First-principles data

Within LAK on r²SCAN geometries, a Zn atom (neighbours O at 1.99, 2.02 and 2.16 Å; H at 1.72 and 1.96 Å; nearest metal In at 2.87 Å; 1.72 Å from the defect) at an O vacancy holding two H (charge 0; as two H on metals; the missing O was bonded to 3 In and 1 Zn; nearest metals In at 1.8 Å, Zn at 2.0 Å, In at 2.2 Å, In at 2.6 Å and Ga at 3.5 Å) in InGaZnO4 with an amorphous structure (remark: such values missed their lab check; a learned potential made the glass; includes a lasting rearrangement of the glass) is found to have a ⁶⁷Zn quadrupole coupling C_Q (eQV_zz/h) of 34.7 MHz and a quadrupole asymmetry parameter η of 0.55.